## gaseous InMe(vinyl)⁺, singlet, cation of: methyl(vinyl)indium
ωB97X-D3(BJ) results
Hirshfeld partial charge on indium: 0.95 e
q_Hirshfeld(CH₃): 0.02 e
vinyl group Hirshfeld charge: 0.03 e

## third intermediate in the aqueous cleavage of the Si-N bond of Si(NHSiH3)F2-NHSiH3 (a cluster model of silicon nitride) by HF2⁻, 3 further explicit waters, etchant at 1 mol/L, associative path; at this point: adduct
ωB97M-V/SMD//B3LYP-D4 results
Wiberg bond order between the central Si and the leaving N: 0.62
IAO atomic charge at the Si centre: 1.92 e
IAO atomic charge on the departing N atom: -1.19 e

## c-silicon, pair made of Pt on a lattice site and Sn on a lattice site, net spin 0 μB at charge +2 and 1 μB at charge +1
DD-r2SCAN results
remark: such values missed their lab check
vertical transition energy for radiative electron capture, initial charge state +2: 0.98 eV
vertical photoionisation energy for hole release from charge state +2: 0.17 eV

## amorphous HfO2 film surface with an areal OH density of 6.7/nm², reaction O-H* + SiH4 → O-SiH3* + H2, 1.19 nm² cell, gas at 10 Pa
transition-state theory on HSE06-D3(BJ)//r2SCAN+rVV10 results
remark: r2SCAN+rVV10 missed its lab check on sticking probabilities; one patch of a glass that a learned potential made
log10 of the net rate per site in s⁻¹ at 150 °C, ignoring competing reactions: -3.6
log10 of the net rate per site in s⁻¹ at 250 °C, ignoring competing reactions: -2.7
log10 of the net rate per site in s⁻¹ at 350 °C, ignoring competing reactions: -2.0
log10 of the net rate per site in s⁻¹ at 450 °C, ignoring competing reactions: -1.5

## Ni_5 cluster adsorbed on Ru(0001), lowest flat-lying form
r2SCAN+rVV10 results
remark: the program warned about an electronic state
shortest Ni-Ni bond length in the cluster: 2.42 Å
min. distance to a surface ruthenium atom: 2.38 Å
sum of the Bader charges of the cluster atoms: 0.10 e
total Hirshfeld spin moment of the cluster: 3.6 μB
E_adh (vs. isolated cluster at its as-adsorbed geometry, positive if bound): 12.53 eV

## fluorinated β-Ga2O3(010), with 2.9 terminal F and 8.7 bridging F per nm², surface F atom (bonded to Ga; level with the surface's top heavy atom; one of 4 alike)
PBEsol ΔSCF on r2SCAN+rVV10 geometries results
remark: its lab check passed, but had no case like this; the surface is metastable, as it has a lower form
F 1s core ionization energy (vacuum-level reference, calibrated using one measured peak): 690.63 eV

## a-HfO2 on a-SiO2, Si atom (bonded to 4 O at 1.59 to 1.71 Å; 2.1 Å from the defect's centre; 1.6 Å into the amorphous SiO2 from the interface) at an O vacancy (charge +2; 0.3 Å into the amorphous HfO2 from the interface) in a stack
PBEsol ΔSCF on HSE06 geometries results
remark: atoms' shifts narrowly missed their lab check; one small model of the interface; includes a wider rearrangement of the stack; atoms move off their sites; the frozen core made Si's shifts 12% too large in test molecules
Si 2p binding energy shift with respect to the same atom without the defect: 1.74 eV
Si 2p chemical shift due to initial-state effects, relative to the same atom in the defect-free system: 1.66 eV
core-hole screening contribution to the Si 2p shift with respect to the same atom in the absence of the defect: 0.08 eV

## gas-phase dissociative ionization e⁻ + BCl3(SMe2) → BCl3 + Me2S⁺ + 2 e⁻
CCSD(T)//ωB97X-D3(BJ) results
remark: not checked against measurements
thermochemical reaction threshold ΔE(0 K): 9.32 eV

## the reactant complex of the gas-phase reaction MoCl5 + SiH3NHSiH3 → Mo(N(SiH3)2)Cl4 + HCl, doublet; second reactant: a molecular model of an imide bridge; surface modeled: silicon nitride
PBE0-D3(BJ)//ωB97X-D3(BJ) results
remark: not checked against measurements
ΔH(298 K) relative to separated reactants: -64.8 kJ/mol

## asymmetric 40.5° grain boundary (5 -14 3)/(-5 -13 6) (Σ23) in CsCl-type RhAl
DFT-PBEsol results
remark: not checked against measurements
grain-boundary energy γGB: 1.68 J/m^2

## interstitial molecular O2 in amorphous InGaZnO4 quenched at 270 K/ps, at a site beside a void where it rests at charge 0 as a triplet O2 molecule, with O bonded to no metal, and O bonded to no metal
hybrid DFT (HSE06) results
remark: a learned potential made the glass; not checked against measurements, and a related check on crystals missed; one site in one model; includes a lasting rearrangement of the glass
charge-state transition level (0/2-) under the CBM: 0.50 eV
charge-state transition level (0/-) under the CBM: 0.60 eV
charge-state transition level (-/2-) under the CBM: 0.40 eV

## freestanding ZrO2 membrane with (010) faces and 6 cation layers, derived from the monoclinic P21/c polymorph, with 4 H2O taken up on each face per 27 Å² cell
PBEsol on r2SCAN+rVV10 geometries results
remark: the same calculation in r2SCAN+rVV10 missed its lab check
specific surface energy (mean of both faces, relative to the crystal and free H2O at 0 K): -1.10 J/m^2
adsorption energy per H2O relative to the bare film (negative if favorable): -1.015 eV

## organosilicate glass (SiCOH) with CH3/Si = 2/3 (Si27C18O45H54 model), reaction Si-CH3 + CH3OH → Si-OCH3 + CH4 of one molecule with one Si-CH3 bond, at one 1.84 Å bond picked for a low transition state and for a low product, with the attacked Si bonded to 3 O and 1 C, and the leaving C to 3 H and 1 Si at angles of 109°, 112° and 112° to the bond
PBE0-D3(BJ) on r2SCAN+rVV10 geometries results
remark: barely checked against measurements; the glass is a bond-switching model; probably about 0.2 eV too low, to judge by coupled cluster on molecules
energy of the transition state with respect to the separated reactants (free molecule and glass): 1.50 eV
reaction barrier measured from the molecule's most stable state beside the bond: 2.07 eV

## clean W(110) vs. amorphous HfO2 with 6.7 OH/nm², initial uptake of tetrakis(dimethylamido)hafnium after the inhibitor acetylacetone (enol) (100 Pa; a layer with a one-molecule gap in each cell wherever it stays), precursor at 10 Pa
transition-state theory on optB88-vdW//r2SCAN+rVV10 (no better than guessing on published processes) results
remark: r2SCAN+rVV10 missed its lab check on sticking probabilities; first steps on ideal surfaces, not a film's selectivity; one patch of a glass that a learned potential made; the limits are for a further step that takes 1 s or no time; this approach missed its lab check on selectivity; uptake on HfO2 is rough; uptake on W(110) is rough
lower limit of log10 r_uptake(W(110)) − log10 r_uptake(HfO2) at 150 °C: 1.2
lower limit of log10 r_uptake(W(110)) − log10 r_uptake(HfO2) at 250 °C: 0.9
lower limit of log10 r_uptake(W(110)) − log10 r_uptake(HfO2) at 350 °C: 0.7
upper limit of log10 of the uptake rate on W(110) over that on HfO2 at 150 °C: 11.9
upper limit of log10 of the uptake rate on W(110) over that on HfO2 at 250 °C: 9.6
upper limit of log10 of the uptake rate on W(110) over that on HfO2 at 350 °C: 8.0

## CHCHCHCHC(ads) → CHCHCH(ads) + CHC(ads) on mixed-terminated (Al/Ir) IrAl(110)
harmonic transition-state theory on r2SCAN+rVV10//rev-vdW-DF2 results
remark: the same calculation in rev-vdW-DF2 missed its lab check on barriers
log10(k1/s⁻¹), forward step, T = 200 °C: 3.8
log10(k1/s⁻¹), forward step, T = 300 °C: 5.6
log10(k1/s⁻¹), forward step, T = 400 °C: 6.9
common logarithm of the rate constant of the back reaction in s⁻¹ per site, at 300 °C and unit coverages: 2.2

## HfO2:Lu (6.25 cat%) in the monoclinic P21/c phase with compensating V_O on 1.56% of sites, clamped to the polar phase's (001) plane at 0% biaxial strain, in its own lowest orientation, one quasi-random Hf30Lu2O63 cell
DFT (LDA) results
remark: not checked against measurements
computed bandgap energy (counting any defect levels): 3.57 eV

## cubic diamond (carbon), H at an interstitial site, neutral, 1 unpaired electron, 1e20 defects/cm³
HSE06 (partly with r2SCAN force constants) + T-matrix and Boltzmann transport results
remark: the same calculation in r2SCAN missed its lab check; leaves out scattering by the defect's spin or reorientation; from a small supercell, whose images affect the defect strongly
lattice thermal conductivity suppression (1 − κL/κL,0) at 300 K: 48 %
300 K thermal resistivity rise due to defects: 0.36 m K/kW

## tungsten [Im-3m, cubic], substrate-free layer, 0.67 nm thick, parallel to the (110) plane, 3 atomic layers, with 7 O atoms/nm² adsorbed in an ordered layer on the top face, 300 K, current along [1-1-1]
RPBE on rescaled r2SCAN geometries results
remark: not checked against measurements
ballistic conductance per unit width G/W: 8.01 G₀/nm
conductance per unit cross-section in the ballistic limit: 0.914 ×10¹⁵ S/m²
ratio of ballistic conductance per cross-sectional area to that of the bulk: 1.06
conductivity ratio σ/σ_bulk assuming equal, constant relaxation times: 0.599
G_bal/G_bal,clean along the same crystal direction: 0.662

## corundum (alumina), Ni at an interstitial site, charge +2, 2 unpaired electrons, no free-carrier scattering, 1e20 defects/cm³
PBEsol (partly with r2SCAN force constants) + T-matrix and Boltzmann transport results
remark: the same calculation in r2SCAN missed its lab check on dopants that give free carriers; the defect's scattering is probably a little low; leaves out scattering by the defect's spin or reorientation
mean phonon-defect scattering rate at 2 THz (force-constant perturbation only): 0.93 ns⁻¹
mean phonon-defect scattering rate at 3 THz (force-constant perturbation only): 4.7 ns⁻¹
mean phonon-defect scattering rate at 4 THz (force-constant perturbation only): 15 ns⁻¹
mean phonon-defect scattering rate at 6 THz (force-constant perturbation only): 110 ns⁻¹
mean phonon-defect scattering rate at 8 THz (force-constant perturbation only): 170 ns⁻¹
mean phonon-defect scattering rate at 12 THz (force-constant perturbation only): 190 ns⁻¹

## the reaction 1/2 [CoCl2]2(g) + 2 AlI3(g) → Co(s) + 2 AlClI2(g) + I2(g)
ωB97M-V with measured sublimation enthalpies results
remark: this method missed its lab check
enthalpy of reaction at 298 K: -0.31 eV

## the second transition state in the aqueous cleavage of the Si-Cl bond of Si(SiH3)3-Cl (a cluster model of silicon after a halogen's etch) by water (helped by H3PO4), 3 further explicit waters, etchant at 1 mol/L, associative path; at this point: Si-Cl breaks and H transfer
ωB97M-V/SMD//B3LYP-D4 results
Wiberg bond order between the central Si and the leaving Cl: 0.19
IAO atomic charge at the Si centre: 0.38 e
IAO atomic charge on the departing Cl atom: -0.68 e

## copper [Fm-3m, cubic], H_i–H_i defect pair, 108-site supercell, 4.38 Å apart, sharing no host neighbours, each H beside 6 Cu
DFT (r2SCAN) results
change in relaxation volume upon pair formation: 0.0 Å^3
maximum displacement d_max of the host atoms: 0.04 Å
q_Bader(H): -0.28 e
nearest H–Cu separation: 1.82 Å

## wurtzite zinc oxide, pair made of an Al dopant on a Zn site and a vacant Zn site, charge 0, spin 1/2, about C1 symmetry, nucleus: O with 4 Zn at 1.96 to 1.99 Å, 3.0 Å from the atom with the most spin
DD-PBE0 on HSE06 geometries results
¹⁷O A_iso: -4.14 MHz
anisotropic part b of the ¹⁷O hyperfine interaction (A∥ = a_iso + 2b): -6.06 MHz
e²qQ/h for ¹⁷O: -0.60 MHz
Voronoi spin population of the atom: 0.033 electrons

## 180° polarization domain wall on the (010) plane of orthorhombic Hf0.5Zr0.5O2 (space group No. 29, Pca2_1), with the tetragonal pattern kept and the polar layers in register, cations ordered in planes that alternate along c, at +2% biaxial strain across the polar axis
LDA on r2SCAN+rVV10 geometries results
remark: not checked against measurements
domain wall formation energy (DWE): 317.1 mJ/m²
barrier for rigid one-step wall motion, O staying in its cation tetrahedron: 77.5 mJ/m²

## Ne–Sn pair (neutral atoms, isolated), lowest electronic state found, positive if the Sn end is positive
scalar-relativistic r2SCAN results
μ(R = 1.8 Å): -2.36 D
μ(R = 2 Å): -1.78 D
μ(R = 2.2 Å): -1.29 D
μ(R = 2.4 Å): -0.90 D
μ(R = 2.6 Å): -0.60 D
μ(R = 2.8 Å): -0.40 D

## V–Hg pair (neutral atoms, isolated), lowest electronic state found, the interaction energy over the bare nuclei's repulsion
scalar-relativistic r2SCAN results
remark: not checked against measurements; r2SCAN's free V atom has a configuration that isn't the lowest in CCSD(T)
screening function of the repulsive pair potential at 1.6 Å: 0.000894
screening function of the repulsive pair potential at 1.8 Å: 0.000442
screening function of the repulsive pair potential at 2 Å: 0.000199
screening function of the repulsive pair potential at 2.2 Å: 7.05e-05
screening function of the repulsive pair potential at 2.4 Å: 5.81e-07
screening function of the repulsive pair potential at 2.6 Å: -3.17e-05

## reaction Cu(CH3N(CH3)CH2CH(CH2)O)(dmap)* → Cu(dmap)* + CH3N(CH3)CH2CH(CH2)O* on Al-terminated θ-CuAl2(001), dmap: 1-dimethylamino-2-propoxide
r2SCAN+rVV10//rev-vdW-DF2 results
remark: the same calculation in rev-vdW-DF2 missed its lab check; a bond is so stretched that an adsorbate may be little more than its pieces; the barrier may be too low, as DFT didn't follow the whole path
activation energy from the adsorbed reactant: 0.39 eV

## OH-covered a-SiO2 with 4.1 OH nm⁻², reaction O-H* + SiMe3(NC4H8) → O-SiMe3* + pyrrolidine (first ligand exchange), 1.45 nm² cell
RPBE//r2SCAN+rVV10 results
remark: r2SCAN+rVV10 missed its lab check on barriers; a barrierless path may exist; one patch of a glass that a learned potential made; the saddle covers only part of the step
forward barrier from an intermediate state: 0.88 eV
transition-state energy relative to the separated reactants: 0.73 eV
energy barrier of the reverse surface reaction, from adsorbed products: 1.53 eV
overall energy barrier including desorption (largest rise from any state to a later one): 0.88 eV

## HZO [Pc, monoclinic], C dopant on an O site, polar orthorhombic phase, Hf and Zr in alternate (001) planes, charge +1, spin 1/2, on the O site with 2 Hf and 2 Zr at a mean 2.19 Å, about C1 symmetry, nucleus: O with 2 Hf at 2.13 to 2.23 Å and 2 Zr at 2.15 to 2.24 Å, 2.79 Å from the atom with the most spin
r2SCAN on HSE06 geometries results
remark: this charge is never the stable one
e²qQ/h for ¹⁷O: -1.14 MHz
Voronoi spin population of the atom: 0.019 electrons

## Ni at the [1-10]-tilt Σ3 (112) coherent twin boundary in body-centered cubic Mo, substituting for Mo, 8.22 solute atoms per nm²
PBEsol + Landauer transport results
remark: the same calculation in r2SCAN missed its lab check on pure metals' clean boundaries; may not be converged
solute-induced increase in specific grain boundary resistance: 0.137 fΩ m²
AR: 0.786 fΩ m²
⟨R⟩, average electron reflection probability: 49.4 %
Landauer conductance per unit cross-sectional area: 0.6285 ×10¹⁵ S/m²

## gas-phase dissociative electron attachment e⁻ + Ta(NtBu)(NMe2)2 → Ta(NMe2)2 + NtBu⁻
B2GP-PLYP-D3(BJ)//ωB97X-D3(BJ) results
remark: not checked against measurements
thermochemical reaction threshold ΔE(0 K): 5.92 eV

## amorphous In-Zn oxide (In:Zn = 1:3), O atom (bonded to 1 In and 3 Zn; 3.32 Å from the defect) at an O vacancy holding one H (charge -1; as H on metal; the missing O was bonded to 3 In and 1 Zn; nearest metals In at 1.7 Å, Zn at 2.0 Å, Zn at 2.2 Å, Zn at 2.7 Å and Zn at 3.0 Å)
HSE06 on r2SCAN geometries results
remark: such values missed their lab check; a learned potential made the glass; it may ionize in a larger cell; metals trap two of the electrons, and in HSE06 such forms are almost never as stable as charge +1
oxygen-17 quadrupolar coupling C_Q: 3.33 MHz